Task: estimate the PBEsol result for Ti2Ru3AgAl2 (I-4m2).
Answer: bulk modulus 202 GPa

Task: estimate the PBEsol result for Ag2GeTe3 (Cmc2_1) (fixed Ag2SiTe3 cell) (remark: doubtful: the gap is so narrow that the bands may be crossed or inverted).
Answer: calculated band gap 0.10 eV
Measurements on unstrained Ag2GeTe3 (phase not stated) find a band gap of 0.25 eV (existence of the compound disputed).

Q: What does r2SCAN+rVV10 give for Zr2TeSe6 (C2/m)?
A: The volume is 27.1 Å³/atom.

Task: estimate the PBEsol result for MgZn5S3Se3 (P3m1) (+1.2% biaxial strain in the (0001) plane).
Answer: lowest optical phonon at the zone centre (negative if imaginary) 31.40 cm⁻¹, mean electronic relative permittivity 6.257, long-wavelength refractive index (mean over directions) 2.501 and birefringence (extraordinary less ordinary index) -0.035

Task: estimate the PBEsol result for MgWRh2 (P4/mmm).
Answer: lowest optical phonon at the zone centre (negative if imaginary) 137.9 cm⁻¹

Q: What does LDA give for Zr3IrGa5 (P-62m)?
A: The formation energy is -0.74 eV/atom.

Task: estimate the PBEsol result for TiPd2Sn (I4/mmm) (remark: without LO-TO splitting).
Answer: highest zone-center phonon frequency 204 cm-1

Task: estimate the r2SCAN result for LaRhAl4Si2 (P4/mmm).
Answer: density of states within about 0.2 eV of the Fermi level 0.288 states/eV per atom

Task: estimate the SevenNet-l3i5 (machine-learned potential) result for SnB2TiO6 (R-3).
Answer: formation energy -2.36 eV/atom

Task: estimate the MACE-MPA-0 (machine-learned potential) result for NbNi4 (I4/m).
Answer: shear modulus (Hill average) 84.22 GPa, Young's modulus (Hill average) 222.6 GPa, elastic constant C11 291.0 GPa, elastic constant C12 153.8 GPa, elastic constant C13 172.1 GPa and elastic constant C33 293.9 GPa

Q: What does rev-vdW-DF2 give for Fe2Co3Ge (P-3m1) (-2% uniaxial strain along [0001])?
A: The density of states within about 0.2 eV of the Fermi level is 0.934 states/eV per atom, the spin polarisation near the Fermi level is -61.84 % and the largest spin moment on one atom is 2.747 μB.

Task: estimate the PBEsol result for NaMgBi (R-3m) (remark: doubtful: the gap is so narrow that the bands may be inverted).
Answer: hole mass (harmonic mean over directions) 0.066 m_e